First-principles data

Q: What does r2SCAN+rVV10 give for stannite Ag<sub>2</sub>ZnSiSe<sub>4</sub>?
A: The bulk modulus K is 61 GPa.

Task: estimate the PBEsol result for MgNi3P2 (C2/m).
Answer: bulk modulus K 163 GPa

Q: What does r2SCAN give for TiPd3In (P4/mmm)?
A: The bulk modulus K is 156 GPa.

Task: estimate the r2SCAN result for YZrGa<sub>3</sub> (Cmcm).
Answer: bulk modulus K 91 GPa